DFT results

r2SCAN+rVV10 predicts that Au2SnMoS6 (No. 2) has a magnetic moment of 0.0 μB/atom. DFT-r2SCAN gives CaIr2O5 (No. 63) a magnetic moment of 0.0 μB/atom. DFT-r2SCAN gives o-trizirconium tetranitride a magnetic moment of 0.0 μB/atom. DFT-r2SCAN gives Sr3HfO5 (No. 13) a magnetic moment of 0.0 μB/atom. DFT-r2SCAN predicts that Ca2CoFe2N3 (No. 70) (remark: the magnetic order is undecided) has a magnetic moment of 0.2 μB/atom. DFT-r2SCAN predicts that BeH2 (beryllium dihydride) (No. 62) has a magnetic moment of 0.0 μB/atom. r2SCAN+rVV10 predicts that tetragonal TlInSe2 (I4/mcm) has a magnetic moment of 0.0 μB/atom. DFT-r2SCAN gives Li3YMn2Zr2N6 (No. 7) a magnetic moment of 0.0 μB/atom. r2SCAN+rVV10 predicts that Mn2Au3 (No. 139) has a magnetic moment of 0.0 μB/atom. DFT-r2SCAN predicts that K3AlGe2Ta4O17 (No. 12) has a magnetic moment of 0.0 μB/atom. r2SCAN+U gives Ni2Rh2O5 (No. 1) a magnetic moment of 0.1 μB/atom. DFT-r2SCAN predicts that ordered SrFeAs1.5P0.5 (No. 6) has a magnetic moment of 0.0 μB/atom. DFT-r2SCAN gives MnCr2VTe4 (No. 2) (remark: the magnetic order is undecided) a magnetic moment of 0.0 μB/atom. DFT-r2SCAN predicts that Au7Sn2C (No. 12) has a magnetic moment of 0.0 μB/atom. DFT-r2SCAN gives MoRe4C3 (No. 187) a magnetic moment of 0.0 μB/atom. r2SCAN+rVV10 predicts that Te (Pm-3m) has a magnetic moment of 0.0 μB/atom. r2SCAN+rVV10 predicts that ZnGe2Sb2 (No. 12) has a magnetic moment of 0.0 μB/atom. r2SCAN+U gives KNiAl2(PO4)3·2H2O (No. 15) (remark: the magnetic order is undecided) a magnetic moment of 0.1 μB/atom. SCAN gives Al2SiO5 (No. 15) a magnetic moment of 0.0 μB/atom. r2SCAN+rVV10 predicts that InNbRuS5 (I-4) has a magnetic moment of 0.0 μB/atom. DFT-r2SCAN gives HfMnSn2 (No. 58) a magnetic moment of 0.9 μB/atom. r2SCAN+rVV10 predicts that CuTaF8 (No. 71) has a magnetic moment of 0.0 μB/atom. DFT-r2SCAN gives Ga5C (No. 39) a magnetic moment of 0.0 μB/atom. DFT-r2SCAN gives SiO2 (silicon(IV) oxide) (No. 72) a magnetic moment of 0.0 μB/atom. r2SCAN+U gives MgCd2FeSn2O8 (P2221) a magnetic moment of 0.0 μB/atom. DFT-r2SCAN predicts that Ni4Pd13Sn3 (No. 25) (remark: the magnetic order is undecided) has a magnetic moment of 0.2 μB/atom. r2SCAN+rVV10 gives SnIrTeSe6 (P-31m) a magnetic moment of 0.0 μB/atom. DFT-r2SCAN predicts that KLaSi (P-1) has a magnetic moment of 0.0 μB/atom. DFT-r2SCAN gives Ti4Mn (P213) a magnetic moment of 0.0 μB/atom. r2SCAN+rVV10 gives Ta7BiP (Pmmm) a magnetic moment of 0.0 μB/atom. DFT-r2SCAN predicts that CaYPt2 (No. 63) has a magnetic moment of 0.0 μB/atom. DFT-r2SCAN gives WReC2 (No. 44) a magnetic moment of 0.0 μB/atom.